Simulation summary

At the LAK on r2SCAN geometries level, a Zn atom (neighbours O at 2.05, 2.05, 2.06 and 2.37 Å; H at 1.68 Å; nearest metal Ga at 2.92 Å; 1.68 Å from the defect) at an O vacancy holding one H (charge 0; as H on metal; the missing O was bonded to 1 In, 1 Ga and 1 Zn; nearest metals Ga at 1.8 Å, Zn at 2.2 Å, In at 2.5 Å, Zn at 3.2 Å and Ga at 3.2 Å) in amorphous In-Ga-Zn-O (In:Ga:Zn = 1:2:1) (remark: not checked against measurements; a learned potential made the glass; the isotropic part lacks core polarization; this form is never the stable one in HSE06) shows a ⁶⁷Zn Fermi contact coupling constant of 44.6 MHz, a smallest-magnitude principal value of the ⁶⁷Zn hyperfine tensor of 42.9 MHz, a principal ⁶⁷Zn HFCC (middle in magnitude) of 43.0 MHz and a principal ⁶⁷Zn hyperfine coupling constant of largest magnitude of 48.0 MHz.

According to LAK on r2SCAN geometries, a Zn atom (neighbours O at 1.94, 1.96, 2.00 and 2.09 Å; nearest metal Ga at 2.86 Å; 4.67 Å from the defect) at an O vacancy with one H 2.4 Å away (charge 0; as H on metal; the missing O was bonded to 1 Ga and 3 Zn; the metals nearest to the vacant site are Ga at 1.7 Å, Zn at 2.1 Å, Zn at 2.1 Å, Zn at 2.5 Å and Ga at 3.2 Å) in non-crystalline Ga-Zn oxide of metal composition Ga:Zn = 1:5 (remark: not checked against measurements; a learned potential made the glass; the isotropic part lacks core polarization; this form is never the stable one in HSE06) has a ⁶⁷Zn Fermi contact coupling constant of 5.1 MHz, a smallest-magnitude principal value of the ⁶⁷Zn hyperfine tensor of 4.6 MHz, a principal ⁶⁷Zn HFCC (middle in magnitude) of 4.8 MHz and a principal ⁶⁷Zn hyperfine coupling constant of largest magnitude of 6.0 MHz.

At the LAK on r2SCAN geometries level, a Zn atom (neighbours O at 1.94, 1.95 and 1.98 Å; nearest metal Ga at 3.01 Å; 1.77 Å from the defect) at an O vacancy (charge +1; the missing O was bonded to 2 Ga and 1 Zn; nearest metals Ga at 1.6 Å, Zn at 1.8 Å, Ga at 3.1 Å, Zn at 3.3 Å and Ga at 3.5 Å) in non-crystalline Ga-Zn oxide of metal composition Ga:Zn = 2:1 (remark: not checked against measurements; a learned potential made the glass; the isotropic part lacks core polarization; this form is never the stable one in HSE06) shows a ⁶⁷Zn Fermi contact coupling constant of 177 MHz, a smallest-magnitude principal value of the ⁶⁷Zn hyperfine tensor of 169 MHz, a principal ⁶⁷Zn HFCC (middle in magnitude) of 171 MHz and a principal ⁶⁷Zn hyperfine coupling constant of largest magnitude of 191 MHz.

According to LAK on r2SCAN geometries, a Zn atom (neighbours O at 1.96, 2.01, 2.16 and 2.20 Å; H at 1.73 Å; nearest metal Ga at 3.09 Å; 1.73 Å from the defect) at an O vacancy with one H 2.3 Å away (charge 0; as H on metal; the missing O was bonded to 1 Ga and 2 Zn; the metals nearest to the vacant site are Ga at 1.7 Å, Zn at 1.8 Å, Zn at 2.2 Å, Zn at 2.6 Å and Ga at 3.2 Å) in amorphous In-Ga-Zn-O (In:Ga:Zn = 1:3:6) (remark: not checked against measurements; a learned potential made the glass; the isotropic part lacks core polarization; this form is never the stable one in HSE06) has a ⁶⁷Zn Fermi contact coupling constant of 36.3 MHz, a smallest-magnitude principal value of the ⁶⁷Zn hyperfine tensor of 31.2 MHz, a principal ⁶⁷Zn HFCC (middle in magnitude) of 32.7 MHz and a principal ⁶⁷Zn hyperfine coupling constant of largest magnitude of 44.9 MHz.

According to r²SCAN, a Zn atom (neighbours O at 1.91, 1.95 and 2.09 Å; H at 1.68 Å; nearest metal In at 3.03 Å; 1.68 Å from the defect) at an O vacancy holding one H (charge 0; as H on metal; the missing O was bonded to 1 In, 1 Ga and 2 Zn; nearest metals Zn at 1.8 Å, Ga at 1.9 Å, Zn at 2.1 Å, In at 2.6 Å and Zn at 3.3 Å) in amorphous In-Ga-Zn-O (In:Ga:Zn = 4:2:3) (remark: not checked against measurements; a learned potential made the glass; it may ionize in a larger cell; the isotropic part lacks core polarization; this form is never the stable one in HSE06) has a ⁶⁷Zn Fermi contact coupling constant of 5.5 MHz, a smallest-magnitude principal value of the ⁶⁷Zn hyperfine tensor of 3.3 MHz, a principal ⁶⁷Zn HFCC (middle in magnitude) of 4.3 MHz and a principal ⁶⁷Zn hyperfine coupling constant of largest magnitude of 8.9 MHz.

At the LAK on r2SCAN geometries level, a Zn atom (neighbours O at 1.87, 1.93 and 1.95 Å; nearest metal Zn at 2.69 Å; 4.74 Å from the defect) at an O vacancy holding one H (charge 0; as H on metal; the missing O was bonded to 1 In and 2 Zn; nearest metals Zn at 1.8 Å, Zn at 1.9 Å, In at 2.7 Å, Zn at 3.2 Å and Zn at 3.7 Å) in amorphous In-Zn oxide (In:Zn = 1:1) (remark: not checked against measurements; a learned potential made the glass; the isotropic part lacks core polarization; this form is never the stable one in HSE06) shows a ⁶⁷Zn Fermi contact coupling constant of -8.5 MHz, a smallest-magnitude principal value of the ⁶⁷Zn hyperfine tensor of 2.8 MHz, a principal ⁶⁷Zn HFCC (middle in magnitude) of -13.9 MHz and a principal ⁶⁷Zn hyperfine coupling constant of largest magnitude of -14.3 MHz.

According to HSE06 on r2SCAN geometries, a Zn atom (neighbours O at 1.90 and 1.93 Å; nearest metal Zn at 2.59 Å; 2.83 Å from the defect) at an O vacancy holding one H (charge 0; as H on metal; the missing O was bonded to 1 Ga and 3 Zn; nearest metals Ga at 2.0 Å, Zn at 2.0 Å, Zn at 2.5 Å, Zn at 2.5 Å and Zn at 2.8 Å) in non-crystalline Ga-Zn oxide of metal composition Ga:Zn = 1:2 (remark: not checked against measurements; a learned potential made the glass; the isotropic part lacks core polarization; this form is never the stable one in HSE06) has a ⁶⁷Zn Fermi contact coupling constant of 379 MHz, a smallest-magnitude principal value of the ⁶⁷Zn hyperfine tensor of 367 MHz, a principal ⁶⁷Zn HFCC (middle in magnitude) of 371 MHz and a principal ⁶⁷Zn hyperfine coupling constant of largest magnitude of 400 MHz.

According to r²SCAN, a Zn atom (neighbours O at 1.94, 1.95, 1.97 and 2.06 Å; nearest metal In at 3.06 Å; 2.56 Å from the defect) at an O vacancy with one H 2.1 Å away (charge 0; as H on metal; the missing O was bonded to 2 In, 1 Ga and 1 Zn; the metals nearest to the vacant site are In at 1.7 Å, In at 1.8 Å, Ga at 2.5 Å, Zn at 2.6 Å and Zn at 3.2 Å) in amorphous In-Ga-Zn-O (In:Ga:Zn = 2:1:3) (remark: not checked against measurements; a learned potential made the glass; the isotropic part lacks core polarization; this form is never the stable one in HSE06) has a ⁶⁷Zn Fermi contact coupling constant of -8.3 MHz, a smallest-magnitude principal value of the ⁶⁷Zn hyperfine tensor of -7.1 MHz, a principal ⁶⁷Zn HFCC (middle in magnitude) of -8.9 MHz and a principal ⁶⁷Zn hyperfine coupling constant of largest magnitude of -8.9 MHz.

According to LAK on r2SCAN geometries, a Zn atom (neighbours O at 1.90, 1.92 and 2.01 Å; nearest metal In at 2.95 Å; 1.65 Å from the defect) with the most spin in its sphere at an O vacancy with one H 3.5 Å away (charge 0; as H on metal; the missing O was bonded to 1 In, 1 Ga and 2 Zn; the metals nearest to the vacant site are Zn at 1.6 Å, Ga at 2.1 Å, Zn at 2.2 Å, Zn at 2.2 Å and Zn at 3.6 Å) in non-crystalline InGaZnO4 (remark: not checked against measurements; a learned potential made the glass; the isotropic part lacks core polarization; this form is never the stable one in HSE06) has a ⁶⁷Zn Fermi contact coupling constant of 120 MHz, a smallest-magnitude principal value of the ⁶⁷Zn hyperfine tensor of 110 MHz, a principal ⁶⁷Zn HFCC (middle in magnitude) of 114 MHz and a principal ⁶⁷Zn hyperfine coupling constant of largest magnitude of 136 MHz.